Simulation summary

formula  space group  functional  isotropic aggregate V_S [km/s]  Θ_D (elastic) [K]
ordered Cd₀.₂₅Hg₀.₅Zn₀.₂₅S₀.₇₅Se₀.₂₅  Pm  MACE-MPA-0 (machine-learned potential)  1.653  187.0
AgCuAlGaTe₄  I-4  PET-OMat-S+D3(BJ) (machine-learned potential)  1.759  192.7
KNa₂AuS₂ (potassium sodium gold sulfide)  Pnnm  N12  1.560  171.5
BaAu₂SiSe₄  I222  PBEsol  1.183  133.4
Ca₃HfZr₂N₆ (calcium hafnium zirconium nitride)  C2/m  PET-MAD-S 1.6 (machine-learned potential)  4.729  658.1
MgLa2SiO6  C2/m  PBEsol  2.849  430.4
intermetallic TaMoIr₁₀  C2/m  PET-OMat-S (machine-learned potential)  3.072  413.5
TiAuZnSi (titanium gold zinc silicide)  Pmmm  HSE06  2.515  338.0
HgZn₂Te₃ (mercury zinc telluride)  C2  PBEsol  1.734  192.3
Ag₂CdGeS₂TeSe  P1  PBEsol  1.664  190.9
intermetallic Ca₃Mg₃Ag₂Au₄  Cm  PET-OMat-S (machine-learned potential)  1.601  188.4
intermetallic CsK₃BeBi₂  R3m  PET-OMat-S (machine-learned potential)  1.115  103.5